Simulation summary

cubic intermetallic Fe<sub>2</sub>CoAl (F-43m, no. 216); r2SCAN (remark: doubtful); minimum optical phonon frequency ω<sub>min</sub> at the Γ point (imaginary modes negative) 220.2 cm⁻¹
rhombohedral HgZn<sub>4</sub>STe<sub>4</sub> (R3m, no. 160); PET-OMat-S (machine-learned potential); minimum optical phonon frequency ω<sub>min</sub> at the Γ point (imaginary modes negative) 17.99 cm⁻¹